First-principles data

| crystal | space group | method | result |
|---|---|---|---|
| Y4Ni3Ga16 | P4/mmm | r2SCAN meta-GGA | unscreened free-carrier plasma energy ħω_p 3.62 eV; minimum unscreened ħω_p over polarizations 2.32 eV; first (lowest) plasmon energy 14.65 eV; total solar absorptance of an opaque surface 36 %; visible light transmittance of a 10 nm film 13 %; spectral extent of optical hyperbolicity 0.00 eV |
| BaCuSn2 | Cmcm | r2SCAN meta-GGA | unscreened free-carrier plasma energy ħω_p 4.16 eV; minimum unscreened ħω_p over polarizations 2.66 eV; first (lowest) plasmon energy 11.37 eV; total solar absorptance of an opaque surface 47 %; visible light transmittance of a 10 nm film 31 %; spectral extent of optical hyperbolicity 0.00 eV |
| La2PtGe | P2_1/m | r2SCAN meta-GGA | unscreened free-carrier plasma energy ħω_p 2.20 eV; minimum unscreened ħω_p over polarizations 1.42 eV; first (lowest) plasmon energy 12.94 eV; total solar absorptance of an opaque surface 49 %; visible light transmittance of a 10 nm film 30 %; spectral extent of optical hyperbolicity 0.00 eV |
| Ag5AuZn6 | Immm | r2SCAN meta-GGA | unscreened free-carrier plasma energy ħω_p 8.58 eV; minimum unscreened ħω_p over polarizations 8.29 eV; −ε_1/ε_2 at 633 nm 2.2; total solar absorptance of an opaque surface 17 %; visible light transmittance of a 10 nm film 40 %; spectral extent of optical hyperbolicity 0.00 eV |
| NiGaAl | Pnma | r2SCAN meta-GGA | unscreened free-carrier plasma energy ħω_p 5.70 eV; minimum unscreened ħω_p over polarizations 5.08 eV; first (lowest) plasmon energy 16.25 eV; −ε_1/ε_2 at 633 nm 0.21; total solar absorptance of an opaque surface 40 %; visible light transmittance of a 10 nm film 34 % |
| AuGa2Te4 | P-42m | r2SCAN+rVV10 | unscreened free-carrier plasma energy ħω_p 2.72 eV; minimum unscreened ħω_p over polarizations 1.58 eV; first (lowest) plasmon energy 15.06 eV; total solar absorptance of an opaque surface 68 %; visible light transmittance of a 10 nm film 56 %; spectral extent of optical hyperbolicity 0.28 eV |
| CaScAu4Ga2 | R-3m | r2SCAN meta-GGA | unscreened free-carrier plasma energy ħω_p 5.68 eV; minimum unscreened ħω_p over polarizations 4.57 eV; first (lowest) plasmon energy 12.41 eV; −ε_1/ε_2 at 633 nm 1.1; total solar absorptance of an opaque surface 28 %; visible light transmittance of a 10 nm film 36 % |
| SrAu3Ge | P4/nmm | r2SCAN meta-GGA | unscreened free-carrier plasma energy ħω_p 5.20 eV; minimum unscreened ħω_p over polarizations 4.91 eV; first (lowest) plasmon energy 11.54 eV; −ε_1/ε_2 at 633 nm 0.42; total solar absorptance of an opaque surface 38 %; visible light transmittance of a 10 nm film 30 % |
| Ca2Zn3Ge | Pmc2_1 | r2SCAN meta-GGA | unscreened free-carrier plasma energy ħω_p 3.45 eV; minimum unscreened ħω_p over polarizations 2.56 eV; first (lowest) plasmon energy 12.81 eV; total solar absorptance of an opaque surface 45 %; visible light transmittance of a 10 nm film 19 %; spectral extent of optical hyperbolicity 0.00 eV |
| Ag2AuAl | C2/m | r2SCAN meta-GGA | unscreened free-carrier plasma energy ħω_p 7.94 eV; minimum unscreened ħω_p over polarizations 7.23 eV; −ε_1/ε_2 at 633 nm 0.86; total solar absorptance of an opaque surface 23 %; visible light transmittance of a 10 nm film 29 %; spectral extent of optical hyperbolicity 0.00 eV |
| NiSnTe | Pca21 | r2SCAN meta-GGA | unscreened free-carrier plasma energy ħω_p 1.59 eV; minimum unscreened ħω_p over polarizations 1.31 eV; first (lowest) plasmon energy 16.73 eV; total solar absorptance of an opaque surface 41 %; visible light transmittance of a 10 nm film 14 %; spectral extent of optical hyperbolicity 0.00 eV |
| Sr2Cu3Ge5 | Ibam | r2SCAN meta-GGA | unscreened free-carrier plasma energy ħω_p 3.91 eV; minimum unscreened ħω_p over polarizations 3.14 eV; first (lowest) plasmon energy 13.93 eV; −ε_1/ε_2 at 633 nm 0.03; total solar absorptance of an opaque surface 41 %; visible light transmittance of a 10 nm film 28 % |